Formula; Symmetry; Functional; Remark; Net magnetic moment [μB per atom]
BaFe2(PO4)2; P21/c; r2SCAN+U; -; 0.00
ZrNb2C; Cmmm, orthorhombic; r2SCAN+rVV10; -; 0.00
In4GeSb2Te; I-42m; r2SCAN+rVV10; -; 0.00
ZnBe15Se8S8; Fmm2, orthorhombic; r2SCANh; -; 0.00
Zr5Si2Te2; Cmce, orthorhombic; r²SCAN; -; 0.00
Cu2ZrSn; P63/mmc, hexagonal; r²SCAN; -; 0.00
C6H12O8·H2O; P-1, triclinic; r2SCAN+rVV10; -; 0.00
Al4GeC4; P63mc; r²SCAN; -; 0.00
Fe3In; Pm-3m, cubic; r²SCAN; -; 1.94
AgCu2PSe4; I-42m, tetragonal; HSE; -; 0.00
Zr10Al3Sb3; P-62m; GGA-PBEsol; -; 0.00
Mg8Cd16Zn7CoSe32; I-4, tetragonal; r2SCAN+rVV10; the magnetic order is undecided; 0.05